monoclinic HfO2(-111) hydroxylated to 2.3 bridged and 2.3 terminal OH groups/nm², surface Hf atom (bonded to 6 O, and to N of the adsorbate; 1.8 Å below the adsorbate-free surface's top heavy atom; one of 2 alike) beside the adsorbed product of the step O-H* + HfCp(NMe2)3 → O-Hf(NMe2)3* + CpH, coverage = 0.76/nm2 by PBEsol ΔSCF on r2SCAN+rVV10 geometries (remark: its lab check passed, but had no case like this; the product may have lower forms; less sure for a transition metal in a compound) → Hf 4f7/2 BE shift from the substrate signal -0.05 eV